[r²SCAN] IrCoCu2Al4 in Cmm2, Fe substituting for Cu, 1 in 8: density of states within about 0.4 eV of the Fermi level = 0.145 states/eV per atom, spin polarisation near the Fermi level = -45.39 %, net spin moment of the cell = 2.463 μB, largest spin moment on one atom = 2.176 μB
[PBEsol] copper thiochromite (CuCr2S4) in No. 141: density of states within about 0.4 eV of the Fermi level = 0.404 states/eV per atom, spin polarisation near the Fermi level = 79.41 %, largest spin moment on one atom = 2.411 μB
[r²SCAN] TaNbC2 in P4/mmm, neutral Ta vacancy, 32-atom cell: density of states within about 0.4 eV of the Fermi level = 0.302 states/eV per atom
[r²SCAN] PdNi7Ge4Si4 in No. 6, neutral germanium monovacancy (VGe) (next to 6 Ni and 2 Si), 32-atom supercell: density of states within about 0.4 eV of the Fermi level = 0.290 states/eV per atom
[PBEsol] FeNiTlTeS in No. 20 (remark: not the ground state): density of states within about 0.4 eV of the Fermi level = 0.748 states/eV per atom, spin polarisation near the Fermi level = 3.37 %, largest spin moment on one atom = 1.728 μB, energy of mixing from FeNiTlS2 and FeNiTlTe2 in the I-4m2 structure = 13.89 meV/atom
[PBE] WReO6 in No. 123: density of states within about 0.4 eV of the Fermi level = 0.162 states/eV per atom
[r²SCAN] In2CO in No. 160, nitrogen substitutional on oxygen (NO), 1/7 substitution: density of states within about 0.4 eV of the Fermi level = 0.161 states/eV per atom
[r²SCAN] ordered TiGe0.5Si1.5 in No. 21: density of states within about 0.4 eV of the Fermi level = 0.327 states/eV per atom
[LDA] NbWSn2S8 in Cm: density of states within about 0.4 eV of the Fermi level = 0.386 states/eV per atom
[PW91] Pd2InSb in No. 123, aluminum substitutional on antimony (AlSb), with 25% aluminum: density of states within about 0.4 eV of the Fermi level = 0.343 states/eV per atom
[PBE] IrAgCuAl9 in No. 99, neutral aluminum monovacancy (VAl) (next to 8 Al and 4 Ir), 24-atom supercell: density of states within about 0.4 eV of the Fermi level = 0.318 states/eV per atom
[PBE] 2H-tantalum(IV) sulfide (remark: doubtful): density of states within about 0.4 eV of the Fermi level = 0.618 states/eV per atom
[PBE] NiFe in No. 166, neutral nickel monovacancy (VNi), 32-atom supercell: density of states within about 0.4 eV of the Fermi level = 1.098 states/eV per atom, spin polarisation near the Fermi level = -51.99 %, net spin moment of the cell = 50.63 μB, largest spin moment on one atom = 2.592 μB
[PBE] ZrGa2-type TiAl2: density of states within about 0.4 eV of the Fermi level = 0.496 states/eV per atom
[LDA] Ti3IrSi4 in No. 6: density of states within about 0.4 eV of the Fermi level = 0.583 states/eV per atom
[PBE] Ca3VCAs2 in P-6m2, Lu substituting for V, 1 in 4: density of states within about 0.4 eV of the Fermi level = 0.592 states/eV per atom, spin polarisation near the Fermi level = 20.88 %, net spin moment of the cell = 6.274 μB, largest spin moment on one atom = 2.256 μB
[PBEsol] AuGaAl in No. 166: density of states within about 0.4 eV of the Fermi level = 0.277 states/eV per atom
[r²SCAN] TaNbN in No. 157, neutral interstitial oxygen (O_i), 27-atom supercell: density of states within about 0.4 eV of the Fermi level = 0.386 states/eV per atom
[LAK] WNb2MoO10 in P-4m2: density of states within about 0.4 eV of the Fermi level = 0.303 states/eV per atom
[r²SCAN] TaW3Se4Te4 in No. 156: density of states within about 0.4 eV of the Fermi level = 0.207 states/eV per atom
[PBEsol] Li2GaPTe in No. 123, tin substitutional on phosphorus (SnP), 1/5 substitution (remark: doubtful): density of states within about 0.4 eV of the Fermi level = 0.262 states/eV per atom
[LDA] LaPd2AsP in No. 107: density of states within about 0.4 eV of the Fermi level = 0.322 states/eV per atom, energy of mixing from LaPd2As2 and LaPd2P2 in the I4/mmm structure = -0.655 meV/atom
[vdW-DF-C09] NbWS4 in No. 187, neutral sulfur monovacancy (VS) (next to 3 Nb), 24-atom supercell: density of states within about 0.4 eV of the Fermi level = 0.280 states/eV per atom
[PBE] Pt2Al3 in No. 164: density of states within about 0.4 eV of the Fermi level = 0.192 states/eV per atom